Calculated properties

Within DFT (PBEsol), intermetallic Ca4RhAg3 (R-3m, no. 166) is found to have a lowest optical phonon frequency at Γ (imaginary shown as negative) of 52.13 cm-1. Within PET-OMat-S+D3(BJ) (machine-learned potential), C8H8Br4 (P2_1/c, no. 14) (at 1 GPa) is found to have a lowest optical phonon frequency at Γ (imaginary shown as negative) of 22.63 cm-1. intermetallic LuCoAl2 (Cmcm, no. 63) was studied in DFT (PBEsol), where its lowest optical phonon frequency at Γ (imaginary shown as negative) equals 94.17 cm-1. intermetallic CoAgAl6 (R3m, no. 160) was studied in SevenNet-0 (machine-learned potential), where its lowest optical phonon frequency at Γ (imaginary shown as negative) equals 39.56 cm-1. Within SevenNet-0 (machine-learned potential), Ba3GeO (Pm-3m, no. 221) is found to have a lowest optical phonon frequency at Γ (imaginary shown as negative) of 28.14 cm-1. Within DFT (r2SCAN), Rb2Li2ZrTe4 (rubidium lithium zirconium telluride) (C222, no. 21) is found to have a lowest optical phonon frequency at Γ (imaginary shown as negative) of 31.10 cm-1. intermetallic WPt7 (I4/mmm, no. 139) was studied in GFN1-xTB (tight binding), where its lowest optical phonon frequency at Γ (imaginary shown as negative) equals -60.61 cm-1. Y3LuC3 (yttrium lutetium carbide) (Cc, no. 9) was studied in SevenNet-l3i5 (machine-learned potential), where its lowest optical phonon frequency at Γ (imaginary shown as negative) equals 83.82 cm-1. FePt3Ni8 (P2/m) was studied in EAM (force field), where its lowest optical phonon frequency at Γ (imaginary shown as negative) equals 62.02 cm-1. intermetallic YbAu2 (Fd-3m, no. 227) was studied in DFT (PBEsol), where its lowest optical phonon frequency at Γ (imaginary shown as negative) equals 42.83 cm-1. Within r2SCAN+D3(BJ)-ATM, H8NC3Cl (P21/c) (-1.2% uniaxial strain along [010]) is found to have a lowest optical phonon frequency at Γ (imaginary shown as negative) of 31.61 cm-1, an average high-frequency dielectric constant of 2.498 and a static refractive index n(0) averaged over directions of 1.580. V3Cr3Ge2 (vanadium chromium germanide) (R32, no. 155) was studied in PET-OMat-S (machine-learned potential), where its lowest optical phonon frequency at Γ (imaginary shown as negative) equals 147.4 cm-1. Within vdW-DF2, MgCdPd4Ga2 (P4/mmm) is found to have a lowest optical phonon frequency at Γ (imaginary shown as negative) of 60.63 cm-1. Within PBEsol+D3(BJ), XeF4 (I4/m, no. 87) (at 8 GPa) is found to have a lowest optical phonon frequency at Γ (imaginary shown as negative) of 187.6 cm-1. Pb4Zr3O10 (lead zirconium oxide) (I4/mmm, no. 139) was studied in DFT (PBEsol), where its lowest optical phonon frequency at Γ (imaginary shown as negative) equals -120.4 cm-1, its R(589 nm) equals 25.68 %, its index of refraction n for 589 nm light equals 3.054, its imaginary refractive index (589 nm) equals 0.001, its index of refraction n for 193 nm light equals 2.066 and its imaginary refractive index (193 nm) equals 2.048. C12H10Cl2CdN2O4 (P-1, no. 2) was studied in SevenNet-0+D3(BJ) (machine-learned potential), where its lowest optical phonon frequency at Γ (imaginary shown as negative) equals 16.03 cm-1.